First-principles data

crystal; system; functional; average Ga–Br bond length [angstrom]; shortest nonbonded Br...Br distance between molecules [angstrom]; closest approach of bromine and gallium atoms in different molecules [angstrom]
Ga2Br6(s); molecular crystal, space group P21/c, 2 formula units per primitive cell; rev-vdW-DF2; 2.390; 3.79; 4.39